an optimally tuned hybrid (PBE-based) gives TlAuS₂ in P2₁/c an optimally tuned short-range exact-exchange fraction of 20.4 % and a spread Ω of the Wannier function used in the optimal tuning of 2.49 Å². DFT-r2SCAN gives NaBe₂(BO₃)F₂ (sodium beryllium fluoroborate) in P2₁ a ΔE_f of -3.0 eV per atom. r2SCAN+D3 gives ZrSe₃ (zirconium triselenide) in P2₁/m a ΔE_f of -1.2 eV per atom. r2SCAN+rVV10 predicts that Cs₃Nb₄Se₁₂ in Cm has a ΔE_f of -1.0 eV per atom.